With r²SCAN, we obtain for δ-NW (P6̄m2, no. 187) an unscreened Drude plasma frequency ħω_p of 8.49 eV, a lowest principal unscreened plasma frequency of 8.37 eV, a lowest bulk plasmon energy of 15.24 eV, a plasmonic figure of merit −ε′/ε″ at 633 nm of 2.8, a solar absorptance of an opaque sample of 25 % and a daylight transmittance of a 10 nm film of 53 %.

Calculations on cubic Ca₂Ir₃O₉ (Im3̄, no. 204) with r²SCAN yield a relative change in magnetic moment per unit volumetric strain, (dM/M)/(dV/V) of 1.98 and an inverse volume compressibility of 98.9 GPa.

With r2SCAN+rVV10, we obtain for triclinic Ga₂MgSe₃Te (P1, no. 1) a Ga–Se nearest-neighbor distance of 2.42 Å, a Mg–Se nearest-neighbor distance of 2.58 Å and a Ga–Te nearest-neighbor distance of 2.60 Å.

With r²SCAN, we obtain for tetragonal Al₃Fe₄Ge (P4/mmm, no. 123) an occupation n_3d per Fe atom of 7.0, an occupied Fe 3d band centre relative to E_F of -2.27 eV, an occupation n_3p per Al atom of 2.4, an occupied Al 3p band centre relative to E_F of -4.19 eV, an occupation n_4s per Ge atom of 1.3 and an occupied Ge 4s band centre relative to E_F of -10.07 eV.